Simulation summary

formula & space group & functional & result \\
\hline
C14H28CuN2O12S2 & No. 2 & r²SCAN+rVV10 & mean Bader charge (N) -1.17 e; mean Bader charge (H) 0.33 e; mean Bader charge (Cu) 1.33 e; mean Bader charge (C) 0.01 e; mean Bader charge (O) -1.36 e; mean Bader charge (S) 4.06 e \\
RbTlSe3 & Cmc21 & r²SCAN+rVV10 & mean Bader charge (Rb) 0.80 e; mean Bader charge (Tl) 0.54 e; mean Bader charge (Se) -0.45 e \\
K2TbYTe4 & No. 10 & r²SCAN+rVV10 & mean Bader charge (K) 0.79 e; mean Bader charge (Tb) 1.79 e; mean Bader charge (Y) 1.89 e; mean Bader charge (Te) -1.32 e \\
CuPdF5 & No. 1 & r²SCAN+U+rVV10 & mean Bader charge (Cu) 1.45 e; mean Bader charge (Pd) 1.63 e; mean Bader charge (F) -0.62 e \\
SbAsSe3 & No. 62 & r²SCAN+rVV10 & mean Bader charge (Sb) 0.98 e; mean Bader charge (As) 0.64 e; mean Bader charge (Se) -0.54 e \\
DyV6Sn6 & No. 191 & r²SCAN & mean Bader charge (Dy) 1.42 e; mean Bader charge (V) 0.52 e; mean Bader charge (Sn) -0.76 e \\
TaPt9In2 & No. 123 & r²SCAN & mean Bader charge (Ta) 1.90 e; mean Bader charge (Pt) -0.46 e; mean Bader charge (In) 1.11 e \\
La5Zr3N8 & No. 166 & r²SCAN & mean Bader charge (La) 1.61 e; mean Bader charge (Zr) 2.20 e; mean Bader charge (N) -1.83 e \\
BaSrS2 & No. 160 & r²SCAN+rVV10 & mean Bader charge (Ba) 1.43 e; mean Bader charge (Sr) 1.53 e; mean Bader charge (S) -1.48 e \\
C5H10Cl3MoO2 & No. 2 & r²SCAN+rVV10 & mean Bader charge (Mo) 2.29 e; mean Bader charge (H) 0.05 e; mean Bader charge (C) 0.17 e; mean Bader charge (O) -0.96 e; mean Bader charge (Cl) -0.56 e \\
GaZr4Se8 & No. 166 & r²SCAN+rVV10 & mean Bader charge (Ga) 0.74 e; mean Bader charge (Zr) 1.95 e; mean Bader charge (Se) -1.06 e \\
MgTa4Ru5 & No. 123 & r²SCAN & mean Bader charge (Mg) 1.58 e; mean Bader charge (Ta) 1.26 e; mean Bader charge (Ru) -1.32 e \\
K2CdSb2 & No. 12 & r²SCAN+rVV10 & mean Bader charge (K) 0.75 e; mean Bader charge (Cd) 0.15 e; mean Bader charge (Sb) -0.83 e \\
Sr2Al7Si & No. 115 & r²SCAN & mean Bader charge (Sr) 1.35 e; mean Bader charge (Al) -0.15 e; mean Bader charge (Si) -1.65 e \\
DyMgAg & No. 189 & r²SCAN & mean Bader charge (Dy) 1.39 e; mean Bader charge (Mg) 1.26 e; mean Bader charge (Ag) -2.65 e \\
NiCu & No. 166 & r²SCAN & mean Bader charge (Ni) -0.01 e; mean Bader charge (Cu) 0.01 e \\